- K3Sc3SnS8 [R-3m], at 300 K: r2SCAN κL along a 3.2 W/m·K, lattice thermal conductivity κl in the b direction 3.2 W/m·K, lattice thermal conductivity along the c axis 1.7 W/m·K